Simulation summary

| Formula | Symmetry | Case | Theory | Remark | Energy of substitution [eV] |
|---|---|---|---|---|---|
| InGa2Al4N7 | R3m | C substituting for N (site 5 of 7), 1 in 21 | r2SCAN+D3(BJ)-ATM | - | 3.70 |
| Al₄Ga₂N₃P₃ | P3m1, no. 156 | phosphorus-site tin (next to 4 Ga), 1 in 12 | optPBE-vdW | doubtful: it includes the strain energy of another functional's geometry | 2.46 |
| Ta2WMo | F-43m | Nb substituting for Mo, 1 in 8 | GGA-PBEsol | - | 0.23 |
| In₂CaAs₂O₇ | R32, no. 155 | arsenic-site bismuth, 1 in 6 | HSE | doubtful: it includes the strain energy of another functional's geometry | 0.66 |
| Al₃FeLa₃Si₂ | P31m, no. 157 | silicon-site arsenic, 1 in 6 | DFT-LDA | - | -1.31 |
| black ZnP₂ | - | phosphorus-site gold (site 4 of 4), 1 in 16 | SevenNet-l3i5 (machine-learned potential) | - | 0.93 |
| ZnMoO4 | P2/c | Rh substituting for Mo, 1 in 4 | GGA-PBEsol | doubtful: two programs disagree under PBEsol | 6.83 |
| Sb₂Se₂Te | R3m, no. 160 | antimony-site gold (next to 6 Se), 1 in 14 | PET-OMAD-S (machine-learned potential) | doubtful: it includes the strain energy of another functional's geometry | 0.94 |
| scheelite ZrGeO₄ | - | germanium-site iron, 1 in 8 | DFT-LDA | doubtful: it includes the strain energy of another functional's geometry | 2.47 |
| tetragonal scheelite VBiO₄ | - | bismuth-site zinc, 1 in 4 | HSE | doubtful: it includes the strain energy of another functional's geometry | 2.64 |
| Zn₂IrTa | F4̄3m, no. 216 | zinc-site nickel (next to 4 Ir and 4 Zn), 1 in 16 | GGA-PBEsol | doubtful | 0.79 |
| VNb₂TaN₄ | P6̄m2, no. 187 | vanadium-site titanium, 1 in 4 | HSE | doubtful: it includes the strain energy of another functional's geometry | -0.78 |